Simulation summary

[HSE06-D3(BJ)//r2SCAN+rVV10] H-covered GaN(0001)-(2×2) surface with N adatoms, reaction GaCH3(g) → GaCH3* (adsorption of a growth species), lateral cell area of 1.05 nm² (remark: not checked against measurements; a bond of the slab itself opens): adsorption energy E_ads (negative if bound) = -2.58 eV
[ωB97M-V//r2SCAN+rVV10] AlCl3 adsorbed on hydroxylated monoclinic HfO2(-111), with 2.3 terminal OH and 2.3 bridging OH per nm², coverage 0.76 per nm², intact (remark: not checked against measurements): adsorption energy relative to ½ Al2Cl6 = -2.75 eV
[RPBE-D3//r2SCAN+rVV10] AlMe3 adsorbed on α-cristobalite SiO2(101) with 4.9 F per nm², coverage 0.61 per nm², intact (remark: not checked against measurements): E_ads (vs. ½ Al2Me6) = 0.03 eV
[rev-vdW-DF2//r2SCAN+rVV10] AlMe3 adsorbed on amorphous Al2O3 with 7.2 F per nm², non-dissociative adsorption, θ = 0.90 nm⁻² (remark: not checked against measurements; partly dissociated, with a bond stretched by over 18%; one small patch, and a learned potential made the glass; the surface is metastable, as it has a lower form; at best metastable, as a reacted form is lower in r2SCAN+rVV10; a bond of the surface opens): E_ads (vs. ½ Al2Me6) = -0.89 eV
[RPBE-D3//r2SCAN+rVV10] TMA on Si(111) terminated by one H per top-layer Si atom, non-dissociative adsorption, θ = 0.87 nm⁻² (remark: not checked against measurements): E_ads (vs. ½ Al2Me6) = 0.00 eV
[HSE06-D3(BJ) on r2SCAN+rVV10 geometries] one H2O molecule on free-standing single-layer graphene with one N-substituted nanopore (six C atoms of one ring removed, 6 edge C → N) (remark: r2SCAN+rVV10 missed its lab check on the few such cases measured): adsorption energy E_ads in the physisorbed state (negative when bound) = -0.530 eV
[rev-vdW-DF2 on r2SCAN+rVV10 geometries] one HCl molecule on free-standing monolayer h-BN with a triangular nine-atom hole (six B and three N) whose 9 rim atoms each carry one H (remark: r2SCAN+rVV10 missed its lab check on the few such cases measured; the molecule can also react with the sheet): adsorption energy E_ads in the physisorbed state (negative when bound) = -0.450 eV
[r2SCAN+rVV10] clean AlN(0001) with a 2×2 Al-adatom reconstruction, reaction InCH3(g) → InCH3* (adsorption of a growth species), lateral cell area of 1.00 nm² (remark: not checked against measurements): adsorption energy E_ads (negative if bound) = -2.57 eV
[RPBE-D3//r2SCAN+rVV10] AlMe2Cl adsorbed on bare Ge(100), with buckled dimers (p(2×2)), non-dissociative adsorption, θ = 0.78 nm⁻² (remark: the same calculation in r2SCAN+rVV10 missed its lab check; at best metastable, as a reacted form is lower in r2SCAN+rVV10): adsorption energy referenced to ½ [Me2AlCl]2 = -0.62 eV